orthorhombic AgAlTeSe (I2₁2₁2₁), missing Al atom (VAl) by r2SCAN+rVV10 with HSE06 band edges => unpaired-spin count for q = +3 0.00, unpaired-spin count for q = +1 0.00, unpaired-spin count for q = 0 1, unpaired-spin count for q = -1 0.00, unpaired-spin count for q = -2 1, unpaired-spin count for q = -3 0.00
orthorhombic AgBi₂InS₅ (Cmc2₁), H at an interstitial site (Hᵢ), optimal growth conditions for forming the defect by r2SCAN with HSE06 band edges => midgap formation energy 0.85 eV
orthorhombic TiV₂C₂ (Immm) by r²SCAN => E_form -0.73 eV per atom
tetragonal Co₂Si₃(100) (P4̄c2), Si termination above Si and 2 Co by r²SCAN => work function 4.93 eV
tetragonal MnNi₆Ge(201) (P4/mmm), MnNi₆Ge termination above MnNi₆Ge by r²SCAN => direction-averaged surface stress (tensile positive) 2.2 N/m
LaAl3O6 (C2/c) by r²SCAN => NN Al–O separation 1.72 Å, NN La–O separation 2.36 Å
tetragonal thorium oxyselenide (P4/nmm), missing Se atom (VSe) by DD-RSH-CAM (remark: further charges may be stable) => charge-state transition level (2+/+) referenced to the VBM 1.71 eV, charge-state transition level (2+/+) under the CBM 0.06 eV
fluorite calcium fluoride, missing Ca atom (VCa), optimal growth conditions for forming the defect by r2SCAN with HSE06 band edges => midgap formation energy -1.24 eV
tetragonal AgGaSiSe₄ (I4̄), missing Se atom (VSe) by HSE => charge-state transition level (2+/0) referenced to the VBM 0.57 eV, charge-state transition level (2+/0) under the CBM 2.07 eV, charge-state transition level (0/−) referenced to the VBM 1.52 eV, charge-state transition level (0/−) under the CBM 1.12 eV, charge-state transition level (−/2−) referenced to the VBM 2.00 eV, charge-state transition level (−/2−) under the CBM 0.64 eV
hexagonal Sr₅As₃H(101̄0) (P6₃/mcm), As termination above Sr by r2SCAN+rVV10 => surface energy per unit area 0.96 J/m²
monoclinic Y₂MgVO₆(001) (P2₁/c), 0.5 O (out of 2 O) termination above Y₂O₂, 2 O, MgV, 2 O, Y₂O₂, 2 O and MgV, from the bulk band edges by r2SCAN+U => E_vac − E_CBM 3.51 eV
tetragonal Ba₂Ag₂CoO₂Se₂(103) (I4/mmm), CoO termination above BaAg, from the bulk band edges by r²SCAN => E_vac − E_CBM 3.40 eV
triclinic magnesium pyrovanadate (P1̄), neutral missing O atom (Va_O), Wyckoff position 2i (0.32, 0.26, 0.23), O-rich limit by r²SCAN => formation energy E_f 3.84 eV
α-quartz GeO2 (P3121), (10-10) surface, ending in Ge over O by r²SCAN => surface energy per unit area 1.78 J/m²
orthorhombic Sr₅CaAl₂O₈F₂ (Fmm2), Cr dopant on an Al site (CrAl), optimal growth conditions for forming the defect by r2SCAN with HSE06 band edges => E_form at the VBM (q = -3) 17.10 eV
monoclinic antimony selenide (C2/m), Se-on-Sb antisite defect (SeSb), 4i Wyckoff site with reduced coordinates (0.11, 0, 0.45) by r2SCAN+rVV10 with HSE06 band edges (remark: further charges may be stable) => charge-state transition level (+/−) referenced to the VBM 0.30 eV, charge-state transition level (+/−) under the CBM 0.53 eV
La2MgZnTe5 (Cmc21), Li on Zn's site by DD-RSH-CAM => charge-state transition level (0/−) referenced to the VBM 0.02 eV, charge-state transition level (0/−) under the CBM 1.39 eV
trigonal ScAlTeO₆ (P3̄1c), Sb dopant on a Te site (SbTe) by r2SCAN with HSE06 band edges (remark: further charges may be stable) => unpaired-spin count for q = 0 1, unpaired-spin count for q = -1 0.00
V6MnGa (Pm-3), (110) surface, ending in half a plane of V over 2 V and MnGa by r²SCAN => local magnetic moment of the topmost V atoms 1.25 μ_B
cubic In₃GaP₄(210) (P4̄3m), half a layer of InGa termination above P by r²SCAN => Δz of surface In (positive away from the slab center) -0.66 Å, Δz of surface Ga (positive away from the slab center) -0.92 Å
tetragonal ZnBeSe₂ (I4̄2d), Zn-on-Be antisite defect (ZnBe), optimal growth conditions for forming the defect by r2SCAN with HSE06 band edges => E_form at the VBM (q = 0) 0.13 eV, E_form at the VBM (q = -2) 7.67 eV
rhodonite (manganese metasilicate), (11̄1) surface, O (out of MnO₂) termination above Mn (out of MnSiO₂), O (out of MnO), Mn (out of MnO), SiO₂ (out of MnSiO₂), O, MnO (out of MnO₂) and MnSiO by r2SCAN+U => surface energy per unit area 0.83 J/m²
cubic NiGaCr₄Se₈(100) (F4̄3m), half a layer of Ni termination above Cr₂Se₄, from the bulk band edges by HSE => E_vac − E_CBM 4.83 eV
α-zirconium oxide phosphate(201̄), O termination above O and P, from the bulk band edges by r²SCAN => E_vac − E_CBM 3.30 eV
Cd2GeSiAs4 (I-4) by r2SCAN+rVV10 with HSE06 band edges => Fermi-level limit for hole doping measured upward from the top of the valence band -0.24 eV, depth of the n-type pinning level below E_C -0.16 eV
orthorhombic distrontium silicide(101), SrSi termination above Sr, from the bulk band edges by r²SCAN => E_vac − E_CBM 2.29 eV
4BS (tetrabasic lead sulfate), Cu at an interstitial site (Cuᵢ) by r2SCAN with HSE06 band edges => charge-state transition level (2+/+) referenced to the VBM 0.81 eV, charge-state transition level (2+/+) under the CBM 2.64 eV
permingeatite (Cu₃SbSe₄), dilute limit of Au doping by r²SCAN (remark: it replaces Sb) => enthalpy of solution at saturation 0.42 eV, solute relaxation volume -12.1 Å³ per solute atom
wurtz-stannite Cu₂CdSiSe₄, missing Si atom (VSi), optimal growth conditions for forming the defect by r2SCAN with HSE06 band edges (remark: further charges may be stable) => E_form at the VBM (q = +2) 2.48 eV, E_form at the VBM (q = +1) 2.75 eV, E_form at the VBM (q = -3) 5.93 eV, E_form at the VBM (q = -4) 8.00 eV
tetragonal Mg₂CdZn₂Te₅(100) (I4̄m2), Mg₂CdZn₂Te₅ termination above Mg₂CdZn₂Te₅ by r2SCAN+rVV10 => Δz of surface Cd (positive away from the slab center) -0.61 Å, Δz of surface Mg (positive away from the slab center) -0.49 Å, Δz of surface Zn (positive away from the slab center) -0.59 Å
rhombohedral La₄Se₃ (R3̄m) by r2SCAN+rVV10 => layer height h from lowest to highest nucleus 10.65 Å, layer strain upon isolation from the bulk -0.3 %, bulk interlayer spacing 14.04 Å, d_min (interlayer, atom to atom) 4.08 Å
hexagonal gallium(III) sulfide (P6₁), Ga self-interstitial (Gaᵢ) by r2SCAN with HSE06 band edges => ZPL energy for electron capture by the +2 charge state 1.48 eV, Franck–Condon shift for electron capture at charge +2 1.01 eV, average phonon energy ⟨ħω⟩ for electron trapping at a defect of charge +2 17 meV, HR factor S, lower limit (e⁻ capture, charge state +2) 58.5, classical barrier height E_b for radiationless electron capture at defect charge +2 0.06 eV